crystal	space group	case	functional	remark	result
La2RhIn8	P4/mmm	Ag substituting for In (site 2 of 3), 12.5% Ag	PBEsol+SOC	doubtful: the average over energy may be far from the value at the Fermi level itself, and can even change the other way	density of states N(E) averaged over approximately EF ± 0.4 eV 0.457 states/eV per atom
Pd₆SnTe₂	P6̄2m, No. 189	I_Te center, 1 in 6	PBEsol	-	⟨d⟩ from the doped site to its 11 NNs 3.168 Å; change in average atomic volume 4.490 %